Simulation summary

Q: What does GGA-PBEsol give for Hf6N6TeS2 (P-31m) (remark: without LO-TO splitting)?
A: The highest optical phonon frequency at Γ is 676 cm⁻¹.

Q: What does PET-OMAD-S (machine-learned potential) give for BaRu2GeP (I4mm) (remark: without LO-TO splitting)?
A: The highest optical phonon frequency at Γ is 367 cm⁻¹.

Q: What does EAM (force field) give for Fe₃Pt₂Ni₃ (No. 115) (remark: without LO-TO splitting)?
A: The highest optical phonon frequency at Γ is 281 cm⁻¹.

Q: What does MACE-MPA-0 (machine-learned potential) give for NiAgRu₆ (No. 10) (remark: without LO-TO splitting)?
A: The highest optical phonon frequency at Γ is 202 cm⁻¹.